Calculated properties

Within r2SCAN on r2SCAN+rVV10 geometries, a surface Mo atom (bonded to H, 2 O and 10 Mo; 1.1 Å below the adsorbate-free surface's top heavy atom) beside adsorbed atomic H on Mo(110) with half a monolayer of O adsorbed at three-fold hollows in a (2×1) pattern (adsorbed at a surface density of 0.89 × 10¹⁴ per cm²) is found to have a Bader charge of Mo (ground state) of 0.73 e and a Bader charge of Mo (with the core hole, counting its charge) of 0.26 e.